Simulation summary

| Crystal | Symmetry | Functional | Result |
|---|---|---|---|
| AlAsTe | Pca2_1 | DFT (r2SCAN) | rms vibrational amplitude of aluminum along a single axis at T = 0 K 0.056 angstrom; rms vibrational amplitude of arsenic along a single axis at T = 0 K 0.041 angstrom; rms vibrational amplitude of tellurium along a single axis at T = 0 K 0.036 angstrom |
| BiNiSe | P2_13 | DFT (r2SCAN) | electrical resistivity at 300 K 40.0 μΩ cm |